Calculated properties

Al2La2TeSe3 (space group Pm); HSE06; computed band-gap energy 0.6 eV
HgCdMg2S2Se2 (space group Pmm2); GGA-PBEsol; me* 0.14 m₀
OsOCl2 (space group Immm); r²SCAN+rVV10; density of electronic states g(E) within roughly 0.2 eV on either side of the Fermi level 0.216 states/eV per atom; average Fermi velocity 8.265 10⁵ m/s
Sn3Si2Ge4C3 (space group Cm); GGA-PBEsol; density of electronic states g(E) within roughly 0.4 eV on either side of the Fermi level 0.077 states/eV per atom; GH 60.45 GPa; aggregate Young's modulus Y (VRH) 149.4 GPa; maximum phonon frequency at Γ (simulation cell) 709.4 cm-1; mixing enthalpy with respect to R3m SnGe2C and R3m SnSi2C -34.94 meV atom⁻¹; νH 0.236
Ca2HfS4 (space group I4/mmm); HSE06; computed Eg^dir 1.467 eV; median of the optical transition energies 5.804 eV
Cs2PdSe2 (space group Immm), on the lattice of Cs2PdS2; HSE06; computed Eg^dir 2.548 eV
Ta2CrFe (space group Fm-3m), +2% biaxial strain in the (001) plane; r²SCAN; density of electronic states g(E) within roughly 0.2 eV on either side of the Fermi level 0.292 states/eV per atom; average Fermi velocity 3.896 10⁵ m/s; strain energy 18.58 meV atom⁻¹; avg. in-plane stress (+ = tension) 10.02 GPa
ZnSc2 (space group I4/mmm), fixed Hf2Zn cell; r²SCAN; mean NN distance 2.815 Å; mean distance between the scandium site and the 12 closest atoms 3.102 Å
CaAlSi (space group I41md); r²SCAN+SOC; cell volume per atom 22 Å^3/atom
Rh4TiAl5 (space group P4/mmm), on the lattice of Rh4CuAl5; LDA; density of electronic states g(E) within roughly 0.2 eV on either side of the Fermi level 0.322 states/eV per atom
Pd3Pt5 (space group Amm2); GGA-PBEsol; ρ_calc 18.04 g/cm3; mean NN distance 2.720 Å; unit cell dimension a 4.623 Å; unit cell dimension b 5.458 Å; c-axis lattice parameter 9.448 Å; mean interatomic distance between palladium and its 12 nearest neighbouring atoms 2.764 Å
BP (boron phosphide) (space group P63/mmc), pressure: 2 GPa; r²SCAN+rVV10; computed band-gap energy 0.0 eV [experiment: BP (F-43m) at ambient pressure: band gap = 2.0 eV (298 K)]